the gas-phase dissociative ionization e⁻ + AlHEt2 → AlEt2⁺ + H + 2 e⁻
functional: CCSD(T)//ωB97X-D3(BJ)
remark: not checked against measurements
thermodynamic energy threshold E_thr at 0 K: 9.68 eV

electron-attachment-induced cleavage of vapor-phase AlF(OH)2 into neutral Al(OH)2 and the atomic fluorine anion
functional: ωB97M-V//ωB97X-D3(BJ)
remark: not checked against measurements
thermodynamic energy threshold E_thr at 0 K: 3.44 eV

electron-induced heterolytic dissociation Co(CO)2(NO)(N2) → Co(CO)(NO)(N2)⁻ + CO⁺ in the gas phase
functional: r²SCAN-D4//ωB97X-D3(BJ)
remark: not checked against measurements; the double hybrid and the other functionals disagree
thermodynamic energy threshold E_thr at 0 K: 13.71 eV

gas-phase dissociative electron attachment e⁻ + BBr3(PMe3) → BBr2(PMe3)⁻ + Br
functional: PBE0-D3(BJ)//ωB97X-D3(BJ)
remark: not checked against measurements
thermodynamic energy threshold E_thr at 0 K: 3.55 eV

SnHCl + H⁺ + 2e⁻ channel in the electron ionization of gas-phase SnH2Cl
functional: r²SCAN-D4//ωB97X-D3(BJ)
remark: not checked against measurements
thermodynamic energy threshold E_thr at 0 K: 15.29 eV

gas-phase ion-pair formation e⁻ + PMe2(NHtBu) → PMe(NHtBu)⁺ + CH3⁻ + e⁻
functional: ωB97M-V//ωB97X-D3(BJ)
remark: not checked against measurements
thermodynamic energy threshold E_thr at 0 K: 9.01 eV

gas-phase dissociative ionization e⁻ + GaCl2(OPh) → GaCl(OPh) + Cl⁺ + 2 e⁻
functional: B2GP-PLYP-D3(BJ)//ωB97X-D3(BJ)
remark: not checked against measurements
thermodynamic energy threshold E_thr at 0 K: 17.02 eV

OH⁻ formation via Ir atom loss upon electron attachment to gas-phase Ir(OH)
functional: CCSD(T)//ωB97X-D3(BJ)
remark: not checked against measurements
thermodynamic energy threshold E_thr at 0 K: 1.58 eV

gas-phase dissociative ionization e⁻ + LaH(NHMe)2 → La(NHMe)2 + H⁺ + 2 e⁻
functional: B2GP-PLYP-D3(BJ)//ωB97X-D3(BJ)
remark: not checked against measurements
thermodynamic energy threshold E_thr at 0 K: 16.36 eV

electron-attachment-induced cleavage of vapor-phase SnBr2 into neutral SnBr and the atomic bromine anion
functional: B2GP-PLYP-D3(BJ)//ωB97X-D3(BJ)
remark: not checked against measurements
thermodynamic energy threshold E_thr at 0 K: 0.13 eV

gas-phase ion-pair formation e⁻ + BH(OMe)2 → BH(OMe)⁺ + OCH3⁻ + e⁻
functional: ωB97M-V//ωB97X-D3(BJ)
remark: not checked against measurements
thermodynamic energy threshold E_thr at 0 K: 10.58 eV

the gas-phase dissociative electron attachment e⁻ + Nb(SiH3)F4 → NbF4 + SiH3⁻
functional: PBE0-D3(BJ)//ωB97X-D3(BJ)
remark: not checked against measurements
thermodynamic energy threshold E_thr at 0 K: 0.41 eV